{"formula": "second intermediate in the aqueous cleavage of the Si-O bond of Si(NH2)3-OSiH3 (a cluster model of silicon oxynitride) by H2F3⁻", "case": "3 further explicit waters, etchant at 1 mol/L, associative path; at this point: adduct", "xc": "B3LYP-D4/C-PCM", "Si-O distance (bond to the leaving group) [Å]": 1.656, "Si-F distance (new bond) [Å]": 1.708, "angle between the new bond and the bond to the leaving group [degrees]": 93}
{"formula": "the first transition state in the aqueous cleavage of the Si-O bond of Si(OH)3-OSiH3 (a cluster model of SiO2) by acid hydrolysis with H3O⁺", "case": "4 further explicit waters, etchant at 1 mol/L, associative path; at this point: Si-O forms", "xc": "B3LYP-D4/C-PCM", "Si-O distance (bond to the leaving group) [Å]": 1.663, "magnitude of the imaginary frequency [cm-1]": 136, "Si-O distance (forming bond) [Å]": 2.310, "angle between the forming bond and the bond to the leaving group [degrees]": 179}